Crystal & Case & Theory & Remark & Result \\
\hline
BF3* dissociation to BF2* + F* at the (110) surface of molybdenum & - & optB88-vdW//rev-vdW-DF2 & not checked against measurements & reaction energy (each species adsorbed separately) 0.06 eV \\
fourth transition state in the aqueous cleavage of the Si-N bond of Si(NH2)2F-NHSiH3 (a cluster model of silicon nitride) by HF2⁻ with NH4⁺ & 3 further explicit waters, etchant at 1 mol/L, its parts already together, associative path; at this point: H transfer & ωB97M-V/SMD//B3LYP-D4 & - & Si-N Wiberg bond order (bond to the leaving group) 0.49; intrinsic atomic orbital charge on the central Si 1.89 e; intrinsic atomic orbital charge on the leaving N -0.99 e \\
combined attack of HF(aq) and H3O⁺(aq) that cleaves the Si–N bond in silicon nitride modeled as the cluster Si(OH)F2-NHSiH3 & extra explicit H2O: 3, etchant: 1 mol/L, preassociated, mechanism: associative & r2SCAN-D4/SMD//B3LYP-D4 & this method missed its lab check; in ωB97M-V/SMD it lies below a neighboring minimum, so is no barrier from that side & Gibbs energy of the second transition state relative to the separated reactants (2 H transfers, 25 °C) 10.3 kJ/mol \\
low-density a-InGaZnO4 model with ρ = 5.24 g·cm⁻³ & O atom (bonded to 1 In, 1 Ga and 1 Zn; 3.34 Å from the defect) at interstitial H (charge -1; as a hydroxyl; nearest metals Zn at 2.5 Å, In at 2.7 Å, Zn at 2.7 Å, Ga at 3.0 Å and Zn at 3.2 Å) & r²SCAN & such values missed their lab check; a learned potential made the glass; metals trap two of the electrons, and in HSE06 such forms are almost never as stable as charge +1; includes a lasting rearrangement of the glass & quadrupole coupling C_Q of ¹⁷O -5.74 MHz; field-gradient asymmetry η 0.64 \\
V_O–S complex near the a-HfO2/a-In2O3 interface & depth in a-In2O3 = 0.6 Å, relative to interface 1 & HSE & one site in one model; the glass itself may hold the carrier; the passivant doesn't stay bonded at the defect; includes a wider rearrangement of the stack; this method missed its lab check & transition level above valence band of amorphous In2O3 (+4/+2) 1.75 eV \\
gaseous TiF2(NMe2) & name: (dimethylamido)difluorotitanium & CCSD(T)//ωB97X-D3(BJ) & not checked against measurements; a ground state's spin is unsure & adiabatic electron affinity 0.41 eV; anion vertical detachment energy 1.15 eV \\
R-type MoS2 homobilayer midway between the AbA BcB and AbA CaC registries & compressive normal stress of 4 GPa across the layers, letters run bottom to top, capital letters denote anions & DFT-LDA & not checked against measurements & energy (enthalpy) relative to AbA BcB stacking 46.56 meV per unit cell; interlayer spacing between the facing atomic planes 2.713 Å \\
reaction [WO2(C2H4NO2)(OH)(H2O)] + C2H5NO2 ⇌ [WO2(C2H4NO2)(C2H5NO2)(OH)] + H2O in aqueous solution & ligand, in any protonation state: glycinate & PBE0-D3(BJ)/SMD//B3LYP-D4 with no outer waters & not checked against measurements, and ωB97M-V/SMD's mean absolute error on binding constants is 8.1 log units & log10 of the equilibrium constant at 25 °C 2.7 \\
the reactant complex of the gas-phase oxidative addition W(CO)5 + H2O → WH(OH)(CO)5 & singlet & ωB97X-D3(BJ) & - & entropy at 298 K and 1 bar relative to the separated reactants -124.8 J/(mol K); total Hirshfeld charge on the first reactant's atoms -0.23 e \\
In-substituted CoSi2(111) (Si-terminated, one Si → In, site depth 1.5 Å) & - & rev-vdW-DF2 & metastable, as the impurity lies lower away from the site & height of In above the clean surface's top atoms -1.41 Å; displacement of In from the lattice site 0.05 Å; distance from In to the nearest Co 2.46 Å; distance from In to the nearest Si 2.73 Å; Bader charge of In 0.47 e; largest displacement of a host atom 0.27 Å \\
amorphous In-Ga mixed oxide with a molar In-to-Ga ratio of 1:1 & O atom (bonded to 2 In and 2 Ga; 3.09 Å from the defect) at interstitial H (charge -1; as H on metal; nearest metals In at 1.9 Å, In at 2.0 Å, Ga at 2.6 Å, In at 2.9 Å and Ga at 3.4 Å) & r²SCAN & not checked against measurements; a learned potential made the glass; usually not the lowest form at this charge; includes a lasting rearrangement of the glass; without the cell's charged background, about 0.2 eV higher per unit of positive charge; with the core hole its sign may differ & initial-state O 1s binding-energy shift (relative to its element's mean in the defect-free film) 0.43 eV; initial-state O 1s binding-energy shift (relative to the same atom without the defect) 0.34 eV \\
aqueous conversion of [Ti(C10H12N2O8)(H2O)] (distorted pentagonal bipyramidal, singlet, ligand bound by 2 amine N and 4 carboxyl O) to [Ti(C10H12N2O8)(H2O)2] (dodecahedral, singlet, ligand bound by 2 amine N and 4 carboxyl O) & balanced by liquid water; ligand, in any protonation state: ethylenediaminetetraacetate & ωB97M-V/SMD//B3LYP-D4 with no outer waters & not checked against measurements & standard Gibbs energy change at 25 °C 22.3 kJ/mol \\